DFT results

## second intermediate in the aqueous cleavage of the Si-O bond of Si(OH)3-OH by HF2⁻ with NH4⁺, 3 further explicit waters, etchant at 1 mol/L, its parts already together, associative path; at this point: adduct
ωB97M-V/SMD//B3LYP-D4 results
Si(central)–O(leaving) Wiberg index: 0.39
IAO charge on the central Si atom: 1.92 e
IAO partial charge of the leaving oxygen atom: -0.73 e
Wiberg bond index of the newly formed Si–F bond: 0.51

## second transition state in the aqueous cleavage of the Si-O bond of Si(OH)3-OAl(OH)2(H2O) (a cluster model of a silicate of Al) by F⁻, 3 further explicit waters, etchant at 1 mol/L, associative path; at this point: Si-O breaks
ωB97M-V/SMD//B3LYP-D4 results
Si(central)–O(leaving) Wiberg index: 0.22
IAO charge on the central Si atom: 1.94 e
IAO partial charge of the leaving oxygen atom: -0.92 e

## the third intermediate in the aqueous cleavage of the Si-O bond of SiF3-OAs(OH)2 (a cluster model of arsenic-doped oxide) by water (helped by H3PO4), 3 further explicit waters, etchant at 1 mol/L, associative path; at this point: adduct
ωB97M-V/SMD//B3LYP-D4 results
Si(central)–O(leaving) Wiberg index: 0.47
IAO charge on the central Si atom: 2.03 e
IAO partial charge of the leaving oxygen atom: -0.79 e

## second transition state in the aqueous cleavage of the Si-O bond of Si(OH)2F-OSiH3 (a cluster model of SiO2) by NH2OH (by its O), 3 further explicit waters, etchant at 1 mol/L, associative path; at this point: H transfer
ωB97M-V/SMD//B3LYP-D4 results
Si(central)–O(leaving) Wiberg index: 0.44
IAO charge on the central Si atom: 1.90 e
IAO partial charge of the leaving oxygen atom: -0.91 e

## second transition state (TS2) in the mechanism by which HCl cleaves the Si–O bond of Si(OSiH3)2F-OSiH3 (a cluster representing SiO2) in water, 3 further explicit waters, etchant at 1 mol/L, its parts already together, associative path; at this point: Si-O breaks and H transfer
ωB97M-V/SMD//B3LYP-D4 results
Si(central)–O(leaving) Wiberg index: 0.20
IAO charge on the central Si atom: 1.81 e
IAO partial charge of the leaving oxygen atom: -0.87 e

## third intermediate in the aqueous cleavage of the Si-O bond of Si(CH2SiH3)(OH)2-OSiH3 (a cluster model of a low-k film or a silane's monolayer) by HF with H3O⁺, 3 further explicit waters, etchant at 1 mol/L, its parts already together, associative path; at this point: adduct
ωB97M-V/SMD//B3LYP-D4 results
Si(central)–O(leaving) Wiberg index: 0.36
IAO charge on the central Si atom: 1.85 e
IAO partial charge of the leaving oxygen atom: -0.85 e
Wiberg bond index of the newly formed Si–F bond: 0.53

## the first transition state in the aqueous cleavage of the Si-O bond of SiF2-O in the ring SiF2O(SiH2O)2 (a cluster model of strained SiO2) by H3PO4, 3 further explicit waters, etchant at 1 mol/L, associative path; at this point: Si-O forms
ωB97M-V/SMD//B3LYP-D4 results
Si(central)–O(leaving) Wiberg index: 0.70
IAO charge on the central Si atom: 2.00 e
IAO partial charge of the leaving oxygen atom: -1.01 e
Wiberg bond index (WBI) for the incipient Si–O bond: 0.21

## the fourth transition state in the aqueous cleavage of the Si-O bond of SiF3-OSi(OH)3 (a cluster model of SiO2) by water (helped by H2PO4⁻), 3 further explicit waters, etchant at 1 mol/L, associative path; at this point: Si-O breaks
ωB97M-V/SMD//B3LYP-D4 results
Si(central)–O(leaving) Wiberg index: 0.25
IAO charge on the central Si atom: 2.05 e
IAO partial charge of the leaving oxygen atom: -0.87 e

## the first intermediate in the aqueous cleavage of the Si-O bond of Si(OH)F2-OSi(OH)3 (a cluster model of SiO2) by HF2⁻ with NH4⁺, 3 further explicit waters, etchant at 1 mol/L, its parts already together, associative path; at this point: adduct
ωB97M-V/SMD//B3LYP-D4 results
Si(central)–O(leaving) Wiberg index: 0.67
IAO charge on the central Si atom: 1.99 e
IAO partial charge of the leaving oxygen atom: -1.03 e

## intermediate in the aqueous cleavage of the Si-O bond of Si(CH3)3-OSiH3 (a cluster model of a low-k organosilicate) by HF, 3 further explicit waters, etchant at 1 mol/L, associative path; at this point: adduct
ωB97M-V/SMD//B3LYP-D4 results
Si(central)–O(leaving) Wiberg index: 0.46
IAO charge on the central Si atom: 1.53 e
IAO partial charge of the leaving oxygen atom: -1.01 e
Wiberg bond index of the newly formed Si–F bond: 0.32

## first transition state (TS1) along the pathway by which HF breaks the Si–O bond of SiF3-OSi(OH)2F (a cluster representing SiO2) in water, 3 further explicit waters, etchant at 1 mol/L, associative path; at this point: Si-F forms and H transfer
ωB97M-V/SMD//B3LYP-D4 results
Si(central)–O(leaving) Wiberg index: 0.75
IAO charge on the central Si atom: 2.11 e
IAO partial charge of the leaving oxygen atom: -1.02 e
Wiberg bond index (WBI) for the incipient Si–F bond: 0.17

## the second transition state in the aqueous cleavage of the Si-O bond of Si(OH)3-OGe(OH)3 (a cluster model of SiGe's oxide) by OH⁻, 3 further explicit waters, etchant at 1 mol/L, associative path; at this point: Si-O breaks
ωB97M-V/SMD//B3LYP-D4 results
Si(central)–O(leaving) Wiberg index: 0.25
IAO charge on the central Si atom: 1.88 e
IAO partial charge of the leaving oxygen atom: -0.99 e

## first transition state in the aqueous cleavage of the Si-O bond of Si(OH)2-O in the ring Si(OH)2O(Si(OH)2O) (a cluster model of strained SiO2) by acid hydrolysis with H3O⁺, 3 further explicit waters, etchant at 1 mol/L, associative path; at this point: Si-O forms
ωB97M-V/SMD//B3LYP-D4 results
Si(central)–O(leaving) Wiberg index: 0.67
IAO charge on the central Si atom: 1.95 e
IAO partial charge of the leaving oxygen atom: -1.05 e
Wiberg bond index (WBI) for the incipient Si–O bond: 0.06

## second transition state in the aqueous cleavage of the Si-O bond of SiH-O at a corner of the cage Si4O6, whose other corners bear H (a cluster model of hydrogen silsesquioxane) by HF, 3 further explicit waters, etchant at 1 mol/L, associative path; at this point: Si-O breaks and 2 H transfers
ωB97M-V/SMD//B3LYP-D4 results
Si(central)–O(leaving) Wiberg index: 0.44
IAO charge on the central Si atom: 1.65 e
IAO partial charge of the leaving oxygen atom: -1.01 e

## intermediate in the aqueous cleavage of the Si-O bond of Si(CH3)3-OSiH3 (a cluster model of a low-k organosilicate) by OH⁻, 3 further explicit waters, etchant at 1 mol/L, associative path; at this point: adduct
ωB97M-V/SMD//B3LYP-D4 results
Si(central)–O(leaving) Wiberg index: 0.36
IAO charge on the central Si atom: 1.51 e
IAO partial charge of the leaving oxygen atom: -1.02 e

## TS2 for H2SO4-assisted Si–O hydrolysis of Si(OH)3-OSiH3 (SiO2 cluster model) in water, 3 further explicit waters, etchant at 1 mol/L, its parts already together, associative path; at this point: H transfer
ωB97M-V/SMD//B3LYP-D4 results
Si(central)–O(leaving) Wiberg index: 0.39
IAO charge on the central Si atom: 1.89 e
IAO partial charge of the leaving oxygen atom: -0.85 e